First-principles data

formula & system & theory & remark & lower principal strain of the bottom electrode to fit the film (positive if tensile) [%] & higher principal strain of the bottom electrode to fit the film (positive if tensile) [%] & lower principal strain of the top electrode to fit the film (positive if tensile) [%] & higher principal strain of the top electrode to fit the film (positive if tensile) [%] \\
\hline
shorted capacitor of polar (Pca21) Hf0.5Zr0.5O2 (001) on Ti-ended TiN(111) and under Ta(110) & 8 cation planes thick, ordered alloy, rock-salt TiN and bcc Ta strained to fit the film, abrupt single-domain model, polarization counted from cubic fluorite & r2SCAN+rVV10 & not checked against measurements & 1.2 & 1.4 & -4.0 & -2.2 \\